{"compound": "AlFI₂ adsorbate on D0₂₃-type ZrAl₃(110), Al termination", "method": "detailed balance with unit sticking on rev-vdW-DF2", "remark": "this method missed its lab check on binding energies", "log10 of the desorption rate constant in s⁻¹ (200 °C)": -9.6, "log10 of the desorption rate constant in s⁻¹ (300 °C)": -4.9, "log10 of the desorption rate constant in s⁻¹ (400 °C)": -1.6}
{"compound": "4H-SiC", "system": "silicon-site vanadium adjacent to a missing silicon atom, 4H polytype, charge -2, spin 1/2, on the hexagonal site of Si and the quasi-cubic site of Si, about C1 symmetry, nucleus: C with 3 Si at 1.79 to 1.81 Å, 3.31 Å from the atom with the most spin", "method": "PBEsol on HSE06 geometries", "remark": "the ground state is unsure", "isotropic ¹³C hyperfine coupling a [MHz]": 61.6, "axial ¹³C hyperfine coupling b (A∥ = a + 2b) [MHz]": 21.9, "net spin on the atom (in its Voronoi cell) [electrons]": 0.250}
{"compound": "bare monoclinic ZrO2(-111)", "system": "N atom (bonded to N and C, and to Zr of the surface) of intact adsorbed benzotriazole, coverage 0.75 per nm²", "method": "r2SCAN ΔSCF on r2SCAN+rVV10 geometries", "remark": "its lab check passed, but had no case like this; less sure, as electrons probably drifted into a level that the hole pulls down", "core-level N 1s binding energy (from the vacuum level of the adsorbate-free surface, calibrated to one measured line) [eV]": 405.84}
{"compound": "the reaction Al(CH3CH(CH2)CH3)3* → Al(CH3CH(CH2)CH3)2* + CH3CH(CH2)CH3* on Al/Sc-terminated Al3Sc(111) precovered with 15.3 Al per nm²", "system": "2.03 nm² cell", "method": "harmonic transition-state theory on optB88-vdW//rev-vdW-DF2", "remark": "the same calculation in rev-vdW-DF2 missed its lab check on clean surfaces' barriers; the surface itself rearranges; an adsorbed state may be short-lived; the layer rearranges into a higher form than its reference, and a lower one may exist; no saddle, as the path falls straight to the products; may be too fast, as any rise to the separated fragments isn't counted", "log10 of the forward rate constant in s⁻¹ (200 °C)": 13.0, "log10 of the forward rate constant in s⁻¹ (300 °C)": 13.1, "log10 of the forward rate constant in s⁻¹ (400 °C)": 13.1}
{"compound": "2H-MoS₂", "system": "missing sulfur atom, spin state with total moment 0 μB for defect charge 0 and 1 μB for defect charge -1", "method": "HISS", "remark": "may be a broken-symmetry spin state; such values missed their lab check", "vertical emission energy if radiative (electron capture at charge 0) [eV]": 0.66, "vertical photoionization energy (electron release from charge -1) [eV]": 0.95, "vertical emission energy if radiative (hole capture at charge -1) [eV]": 0.37, "vertical photoionization energy (hole release from charge 0) [eV]": 0.66}
{"compound": "CuAu-I ordered InGaAs2", "space_group": "P-4m2", "system": "Zn on Ga's site next to a vacancy of As, In and Ga in alternate (001) planes (the real alloy is mostly random), charge +2, atom: Zn with 3 As at 2.39 to 2.40 Å, part of the defect", "method": "HSE06 ΔSCF on r2SCAN geometries", "remark": "such values missed their lab check, which had only other elements; one k-point can split like atoms by about 0.3 eV", "core-level Zn 2p binding-energy shift (relative to Zn on Ga's site at charge -1) [eV]": 1.13}
{"compound": "TS3 structure on the Ga–Sb cleavage pathway of Ga(OH)₂(H₂O)-SbH₂ (a molecular model of GaSb) reacting with HBr in water", "system": "3 further explicit waters, etchant at 1 mol/L, its parts already together, a path on which the metal first binds the new group; at this point: Ga-Sb breaks", "method": "ωB97M-V/SMD//B3LYP-D4", "Ga-Sb Wiberg bond order (bond to the leaving group)": 0.44, "intrinsic atomic orbital charge on the central Ga [e]": 1.03, "intrinsic atomic orbital charge on the leaving Sb [e]": 0.52}
{"compound": "NbN", "space_group": "No. 187", "system": "bound C–vacancy pair, with the vacancy on the Nb site,, C neighboring 1 N, matrix N moved off the regular sites, counting the energy to form the vacancy, diamond as C source, removed Nb sent to its elemental reservoir", "method": "r2SCAN+rVV10 on rescaled r2SCAN geometries", "remark": "not checked against measurements", "solution energy (without zero-point energy) [eV]": 6.88}
{"compound": "am-Ta₂O₅ with a surface OH concentration of 4.7 per nm²", "system": "C atom (in C3H8AlO2; bonded to 3 H and C; one of 2 alike) of the adsorbed product of the step O-AlMe(OiPr)* + H2O → O-Al(OH)(OiPr)* + CH4 (earlier: AlMe2(OiPr) monomer binds at O-H and loses Me as CH4), areal coverage of 0.79 per square nanometer", "method": "r2SCAN on r2SCAN+rVV10 geometries", "remark": "one small patch, and a learned potential made the glass; the surface is metastable, as it has a lower form; the product may have lower forms", "Bader charge of C (ground state) [e]": 0.01, "Bader charge of C (with the core hole, counting its charge) [e]": -1.10, "adsorbate's gain of Bader electrons with the core hole (which overstates the charge transfer)": 0.06, "range of the initial-state C 1s shifts over the like atoms (highest less lowest) [eV]": 0.07}
{"compound": "MoO₂Br₂* → MoO₂Br* + Br* on Mo(321) already carrying 10.8 × 10¹⁴ O adatoms/cm²", "system": "supercell area of 1.11 nm²", "method": "r2SCAN+rVV10//rev-vdW-DF2", "remark": "the same calculation in rev-vdW-DF2 missed its lab check on clean surfaces' barriers; the layer rearranges into a higher form than its reference, and a lower one may exist; the clean surface's value is doubtful", "energy of the transition state less that on the clean surface, both relative to the gas [eV]": 3.68}
{"compound": "non-crystalline InGaZnO₄", "system": "O atom (bonded to 2 In, 1 Ga and 1 Zn; 3.42 Å from the defect) at an O vacancy with one H 3.4 Å away (charge -1; as H on metal; the missing O was bonded to 3 In and 1 Ga; the metals nearest to the vacant site are Ga at 1.5 Å, Zn at 1.9 Å, Ga at 2.2 Å, Zn at 3.2 Å and Ga at 3.3 Å)", "method": "HSE06 on r2SCAN geometries", "remark": "such values missed their lab check; a learned potential made the glass; metals trap two of the electrons, and in HSE06 such forms are almost never as stable as charge +1; the sign means little, as η is near 1", "quadrupole coupling C_Q of ¹⁷O [MHz]": 2.18}
{"compound": "amorphous In-Ga-Zn oxide (In:Ga:Zn = 2:1:3)", "system": "O atom (bonded to 3 In and 1 Zn; 3.45 Å from the defect) at interstitial H (charge +1; as a hydroxyl; nearest metals In at 2.7 Å, In at 2.8 Å, Zn at 2.8 Å, Zn at 2.8 Å and Ga at 3.1 Å)", "method": "r2SCAN meta-GGA", "remark": "such values missed their lab check; a learned potential made the glass; includes a lasting rearrangement of the glass", "quadrupole coupling C_Q of ¹⁷O [MHz]": -0.35, "field-gradient asymmetry η": 0.86}